According to DFT (r2SCAN), tetragonal Nb5WMo4 in #123 has an interband ε2 (0.5 eV) of 51, an interband ε2 (0.75 eV) of 32, an interband ε2 (1 eV) of 27, an interband ε2 (1.25 eV) of 28, an interband ε2 (1.5 eV) of 29 and an interband ε2 (2 eV) of 19.

According to DFT (r2SCAN), orthorhombic WRh2Pd in #59 has an interband ε2 (0.5 eV) of 65, an interband ε2 (0.75 eV) of 66, an interband ε2 (1 eV) of 51, an interband ε2 (1.25 eV) of 45, an interband ε2 (1.5 eV) of 36 and an interband ε2 (2 eV) of 36.

According to DFT (r2SCAN), cubic Ni6PtSb in #225 has an interband ε2 (3 eV) of 10 and an interband ε2 (5 eV) of 7.1.

At the DFT (r2SCAN) level, trigonal IrAuSn2 in #164 shows an interband ε2 (3 eV) of 11 and an interband ε2 (5 eV) of 9.0.

At the DFT (r2SCAN) level, umangite (Cu3Se2) shows an interband ε2 (0.5 eV) of 21, an interband ε2 (0.75 eV) of 20, an interband ε2 (1 eV) of 17, an interband ε2 (1.25 eV) of 14, an interband ε2 (1.5 eV) of 6.3 and an interband ε2 (2 eV) of 3.1.

At the DFT (r2SCAN) level, HfZrMoCu in F-43m shows an interband ε2 (3 eV) of 14 and an interband ε2 (5 eV) of 7.5.

At the DFT (r2SCAN) level, YRu2RhB2 in Cmmm shows an interband ε2 (3 eV) of 17 and an interband ε2 (5 eV) of 9.3.

At the DFT (r2SCAN) level, pyrite-type iridium ditelluride shows an interband ε2 (0.5 eV) of 44, an interband ε2 (0.75 eV) of 21, an interband ε2 (1 eV) of 21, an interband ε2 (1.25 eV) of 14, an interband ε2 (1.5 eV) of 7.2 and an interband ε2 (2 eV) of 8.3.

At the DFT (r2SCAN) level, tetragonal Rh8Zn in #139 shows an interband ε2 (3 eV) of 15 and an interband ε2 (5 eV) of 5.0.

At the r2SCAN+rVV10 level, monoclinic Li2ZrGeTe4 in #10 shows an interband ε2 (3 eV) of 11 and an interband ε2 (5 eV) of 8.4.

According to DFT (r2SCAN), orthorhombic Mg2Ir3Zn3 in #38 has an interband ε2 (0.5 eV) of 52, an interband ε2 (0.75 eV) of 59, an interband ε2 (1 eV) of 44, an interband ε2 (1.25 eV) of 32, an interband ε2 (1.5 eV) of 24 and an interband ε2 (2 eV) of 14.

At the DFT (r2SCAN) level, PdAs4 in P21/c shows an interband ε2 (3 eV) of 17 and an interband ε2 (5 eV) of 12.